DFT results

formula & system & method & remark & result \\
\hline
CO adlayer on the Si/Ti-terminated C54-TiSi2(131) surface (a < b < c) & 1.11 nm² surface supercell & rev-vdW-DF2 & not checked against measurements; lies above a mixture of thinner and denser layers in rev-vdW-DF2 & mean adsorption energy per adsorbate (negative if bound) (11.8 per nm²) -1.04 eV \\
NO adsorbed on Ru/Si-terminated CsCl-type RuSi(110) & 0.97 nm² surface supercell & optB88-vdW//rev-vdW-DF2 & not checked against measurements; at best metastable in rev-vdW-DF2; lies above a mixture of thinner and denser layers in rev-vdW-DF2 & mean adsorption energy per adsorbate (negative if bound) (13.4 per nm²) -0.90 eV; mean adsorption energy per adsorbate (negative if bound) (14.4 per nm²) -0.90 eV \\
surface-bound AlCl on the (111) facet of rhodium & 1.01 nm² surface supercell & optB88-vdW//rev-vdW-DF2 & not checked against measurements & mean adsorption energy per adsorbate (negative if bound) (1.0 per nm²) -3.29 eV; mean adsorption energy per adsorbate (negative if bound) (7.9 per nm²) -3.55 eV; mean adsorption energy per adsorbate (negative if bound) (8.9 per nm²) -3.40 eV; mean adsorption energy per adsorbate (negative if bound) (9.9 per nm²) -3.23 eV \\
an adlayer of chd on Ru(10-15) & 1.69 nm² cell, chd: 1,3-cyclohexadiene & RPBE//rev-vdW-DF2 & not checked against measurements; at best metastable in rev-vdW-DF2; a forced packing, past saturation & mean adsorption energy per adsorbate (negative if bound) (4.1 per nm²) 0.54 eV \\